First-principles data

Al2S3 (Cc), (110) face
functional: r2SCAN
remark: may be polar
γ_surf: 0.6 J/m2

LiSc3Te4 (I4/mmm), (100) face
functional: r2SCAN
remark: on (100), N next to Sc, H to Sc and Te
dissociation barrier of adsorbed NH3 (r2SCAN): 2.05 eV
ΔE‡_diss from NH3(g) (r²SCAN): 1.02 eV
r2SCAN TS energy for NH3 dissociation relative to the gas-phase molecule and clean surface: 1.018 eV

Co2Fe8Ga (C2/m)
functional: r2SCAN
magnetic moment: 2.3 μB per atom

HoMo6Se8 (R-3)
functional: r2SCAN
remark: 4f moments left out
magnetic moment: 0.0 μB per atom

Nb7W (I4/mmm)
functional: r2SCAN
formation energy per atom: 0.0 eV per atom

Cd2SeTe (P-4m2), arsenic replacing tellurium (AsTe)
functional: the study of a defect (r2SCAN+rVV10, along one configuration coordinate)
full width at half-maximum (FWHM) of the defect-related PL band at 300 K: 0.18 eV

BiDy2FeO7 (Imma)
functional: r2SCAN+U
remark: 4f levels left out
calculated minimum direct energy gap: 1.48 eV

Ni2Te (P-3m1)
functional: r2SCAN+rVV10
shear elastic modulus: 20 GPa
Young's modulus (Y): 53 GPa

ZnGaON (Pca21), start: r²SCAN
functional: GW (G0W0@r2SCAN)
calculated Eg: 3.0 eV

AgBi3 (Imm2), (010) face
functional: RPBE
*OH adsorption energy ΔE from RPBE: 0.65 eV
*OOH adsorption energy ΔE from RPBE: 3.89 eV
RPBE adsorption energy difference (OH minus OOH): -3.236 eV

O7Sr2Ta2 (Cmcm)
functional: HSE06
electron Fermi-surface complexity factor calculated with the HSE06 hybrid functional: 1.2
minimum eigenvalue of the electron effective mass tensor at the HSE06 level: 0.45 m₀
effective mass m* of electrons along the axis of largest mass from the HSE06 hybrid functional: 3.44 m₀
HSE06 minimum direct CB1–CB2 splitting near the CBM: 0.24 eV
assured electron complexity factor (HSE06): 1.2
assured DOS mass md* for electrons from HSE06: 1.08 m₀

HgMgP4Sn2 (I-4)
functional: G0W0@r2SCAN
calculated Eg^QP (G₀W₀): 1.38 eV

BaHgSe2 (Pmc2_1)
functional: r2SCAN
formation energy per atom: -1.4 eV per atom

Ca2Nb8O11 (I4/mmm)
functional: r2SCAN
formation energy per atom: -2.5 eV per atom

F4K2Mg (I4/mmm)
functional: TDDFT on the F centre (PBE0, in an embedded cluster)
TDDFT mean energy of the F-centre absorption band: 3.72 eV
TDDFT transition energy of the lowest F-center sub-band: 3.58 eV
F-band splitting from TDDFT: 0.43 eV

V6NiGe (Pm-3)
functional: r2SCAN
magnetic moment: 0.4 μB per atom

KZnScTe3 (Cmcm)
functional: the study of doping limits (r2SCAN, against HSE06's band edges)
n-type pinning energy below the CBM: 0.29 eV
VBM-referenced Fermi energy at the hole-doping limit: -0.37 eV

Al2Ba3In3 (Cmcm), (010) face
functional: r2SCAN
remark: on (010), C next to Ba, H to Ba and In
dissociation barrier of adsorbed CH4 (r2SCAN): 1.35 eV
ΔE‡_diss from CH4(g) (r²SCAN): 1.232 eV
r2SCAN dissociative adsorption energy of CH4 (adjacent fragments): 0.44 eV
r2SCAN TS energy for CH4 dissociation relative to the gas-phase molecule and clean surface: 1.23 eV

Au5Mn2Pd5 (C2/m)
functional: r2SCAN+rVV10
bulk modulus B0: 170 GPa

CdLi2Se4Sn (Pna2_1), (011) face
functional: r2SCAN+rVV10
γ_surf: 0.5 J/m2

AuZn2Zr (Cmcm)
functional: r2SCAN
crystal density: 10.28 g/cc
formation energy ΔEcp relative to the most competing phases: 3 meV atom⁻¹
cohesive energy: 3.42 eV per atom
N(EF): 0.42 per eV per atom

Cr7Cs24O28W (P1)
functional: HSE06
calculated Eg: 2.2 eV

MgZr2N3 (C2/m)
functional: r2SCAN
formation energy per atom: -1.7 eV per atom

Al35MoN36 (P3m1)
functional: r2SCAN
calculated Eg: 0.8 eV